wurtzite LiBr [P63mc] by r2SCAN+rVV10 -> bulk modulus 22 GPa [experiment: LiBr (Fm-3m): bulk modulus = 24.7 GPa]
calcium titanium oxide CaTi₂O₅ [Cmcm] by r2SCAN -> bulk modulus 149 GPa
strontium calcium nitride SrCaN [C2/m], (40-1) slab by r2SCAN+rVV10 -> surface energy 0.69 J/m²
Hf₃Ta₂Si₃N (10-11) surface [P6₃/mcm] by r2SCAN -> work function 3.74 eV
Co-Zn compound CoZn [P4/mmm] by r2SCAN -> volume 12.1 Å³ per atom
zirconium indium nitride Zr₄In₂N [I4₁/amd] by HSE06 -> calculated band gap 0.00 eV
La4Cu3Si3Br [P-6m2] by r2SCAN -> density 5.89 g/cm³, cohesive energy 4.76 eV/atom, states at Fermi level 0.663 per eV per atom
Zr3V3N [Fd-3m] by a learned potential, on slabs that it relaxed and DFT didn't -> mean surface energy of the equilibrium shape, from slabs that a learned potential relaxed and DFT didn't 2.38 J/m², share of the equilibrium shape on its main form of face, from slabs that a learned potential relaxed and DFT didn't 44 %, flatness of the equilibrium shape, from slabs that a learned potential relaxed and DFT didn't 1, elongation of the equilibrium shape, from slabs that a learned potential relaxed and DFT didn't 1, sphericity of the equilibrium shape, from slabs that a learned potential relaxed and DFT didn't 0.96
A15 Mo₃Ga (221) surface by r2SCAN -> surface energy 3.04 J/m²
InAlTeO6 [P312] by r2SCAN+rVV10 -> net moment 0.00 μB per atom
lanthanum aluminum sulfide La₅AlS₄ [I4/m] by PBEsol -> energy of formation -1.78 eV per atom
indium(III) selenide [P2₁/c] by r2SCAN+rVV10 -> density 5.87 g/cm³, energy above competing phases 5 meV/atom, cohesive energy 3.35 eV/atom [experiment: In2Se3 (hexagonal): density = 5.8 g/cm³ (298 K); In2Se3 (phase not stated): cohesive energy = 3.05 eV per atom (heats of formation)]
K5AgPb3I12 [Pm] by HSEsol -> calculated band gap 3.46 eV
Lu6WO12 [R-3] by r2SCAN -> volume 12.8 Å³ per atom
Sr39LaCu15HgO64 [P1] by r2SCAN+U -> energy of formation -2.31 eV per atom
AlSn₃I₅Cl₄ [P-3] by r2SCAN -> density 3.79 g/cm³, energy above competing phases 47 meV/atom, cohesive energy 2.86 eV/atom
Y₂TaGeC₂ [P6₃/mmc] by r2SCAN -> energy of formation -0.66 eV per atom
Ti-Mo-Al compound Ti₂Mo₂Al [R-3m] by r2SCAN -> volume 16.0 Å³ per atom
Ba-Pd compound Ba₃Pd₂ [R-3], (11-20) slab by r2SCAN -> work function 2.30 eV
strontium platinum phosphide SrPt₄P₆ [P2₁/c] by HSE06 -> calculated band gap 0.00 eV
KSc3In2Se6 [Cmcm] by r2SCAN -> energy of formation -1.54 eV per atom
WSi₂N₄ [R3m] by the study of doping limits (r2SCAN+rVV10, against HSE06's band edges) -> p-type doping limit above the valence-band top -2.06 eV, n-type doping limit below the conduction-band bottom -0.35 eV, higher doping limit -0.35 eV
molybdenum dichloride dioxide (100) surface [Cmc2₁] by r2SCAN+rVV10 -> semilocal ionisation energy 8.25 eV, semilocal electron affinity 5.73 eV
ZrBr3 [P63/mcm] by r2SCAN+rVV10 -> density 4.49 g/cm³, energy above competing phases -25 meV/atom [experiment: density = 4.52 g/cm³ (hexagonal)]
LiHg2InS4 [I-4] by r2SCAN+rVV10 -> bulk modulus 51 GPa
Ca2Sb2O7 [Fd-3m], (110) surface by r2SCAN -> work function 5.63 eV
BaSrMg₂Ta₂N₆ [P2₁/m] by r2SCAN -> density 6.95 g/cm³, energy above competing phases 14 meV/atom, cohesive energy 5.63 eV/atom
strontium bismuth telluride Sr₉Bi₂Te₆ [P-3m1], neutral tellurium vacancy, in the tellurium-rich limit by r2SCAN+rVV10 -> defect formation energy 4.35 eV
NaOH·H₂O [P2₁/c] by r2SCAN+rVV10 -> volume 9.0 Å³ per atom
barium calcium nickel germanide BaCaNi₃Ge₂ [Pmma], (100) slab, non-spin-polarized by r2SCAN -> surface energy 1.05 J/m²
In₃Al₃SiS₈ [C2] by r2SCAN+rVV10 -> density 3.32 g/cm³, energy above competing phases 15 meV/atom, cohesive energy 4.18 eV/atom
W₂MoGeSi₅ [Cmmm] by r2SCAN (remark: with spin-orbit coupling) -> energy above competing phases 33 meV/atom